α-cristobalite SiO₂(101) surface with 4.9 single silanol groups per nm², band of the antisymmetric C-H stretch of CH3 bonded to N (the higher in wavenumber of 2 such; 5 modes per cell) at the reacting site after the step O-H* + HfCp(NMe2)3 → O-Hf(NMe2)3* + CpH, A_cell = 1.6 nm²; rev-vdW-DF2 (remark: not checked against measurements; the product may have lower forms); IR band intensity per simulation cell (electric field along the surface normal): 15 km/mol
monoclinic HfO₂ (No. 14), S_O–Cuᵢ complex, charge +2, spin 1/2, on the O site with 3 Hf at a mean 2.08 Å, about C1 symmetry, nucleus: O with 1 Cu at 1.93 Å and 3 Hf at 2.12 to 2.26 Å, 1.93 Å from the atom with the most spin; HSE; l = 1 component of the spin population in the atom's PAW sphere: 0.069 electrons